Computed values

formula, space group, system, functional, average DOS within approximately ±0.4 eV of the Fermi level [states/eV per atom]
WMoRu5Co, No. 38, "neutral vacancy on the ruthenium sublattice (V(Ru)) (site 1 of 3), 32-atom cell", GGA-PBEsol, 0.962